DFT results

According to RPBE on r2SCAN geometries, solute Al atoms in Ag in #225 (remark: the same calculation in r2SCAN missed its lab check on differences between solutes) has an equilibrium activation enthalpy of vacancy-assisted diffusion, with its most stable site as the zero of energy of 1.04 eV.